First-principles data

[r²SCAN+rVV10] AlN(10-10) surface with one terminal Al-F bond per top-layer Al and one terminal N-H bond per top-layer N, etch step *Al + *NH2 + HF(g) → *Al-F + NH3(g) (HF turning NH2 into NH3; once the site has reacted with 1 HF), 0.93 nm² slab model (remark: the saddle covers only a later part of the step; charges from the smooth valence density): Bader charge of the reacting N atom at the transition state = -1.57 e, Bader charge of the reacting F atom at the transition state = -0.80 e, Bader charge of the reacting H atom at the transition state = 0.67 e
[r²SCAN+rVV10] GaN(0001), with three F for every four top Ga atoms, etch step *GaF + *N + HF(g) + H2O(g) → *GaF-F + *N-H + H2O(g), where F is shared with Ga (HF splitting its H-F bond over GaF and N, with H2O as the proton's relay), at a site where one N atom starts bonded to Ga at 1.95, Ga at 1.97, Ga at 1.98, Ga at 1.99 Å, 1.05 nm² cell (remark: other bonds change too; the polar slab has an unscreened field; the saddle covers only a later part of the step): Bader charge of the reacting N atom at the transition state = -1.64 e, Bader charge of the reacting Ga atom at the transition state = 1.74 e, Bader charge of the reacting F atom at the transition state = -0.75 e, Bader charge of the reacting O atom at the transition state = -1.26 e